Task: estimate the r²SCAN+SOC result for the (010) Y6N5F surface (C2/m) (10.3 Å film).
Answer: WF 3.0 eV

Task: estimate the r²SCAN result for the (010) NbVSb4 surface (Cm) (7.2 Å film).
Answer: WF 4.5 eV

Q: What does PBEsol give for the (110) Ti5Ru3 surface (P4/mmm) (10.8 Å film)?
A: The WF is 4.4 eV.

Q: What does PBEsol give for the (001) RuAsTe surface (P21/c) (14.7 Å film)?
A: The WF is 4.6 eV.

Task: estimate the r²SCAN result for the (11-20) HfTiAsP surface (P-3m1) (3.6 Å film) (remark: doubtful).
Answer: WF 4.8 eV

Task: estimate the r²SCAN+D3(BJ) result for the (100) NbGeAs surface (P4/nmm) (5.3 Å film).
Answer: WF 4.6 eV

Q: What does rMS-RPBEl give for the (100) TaRhNiCu surface (I-4m2) (7.6 Å film)?
A: The WF is 4.5 eV.

Q: What does r²SCAN give for the (100) Mo2RuNi surface (I4/mmm) (7.6 Å film)?
A: The WF is 4.5 eV.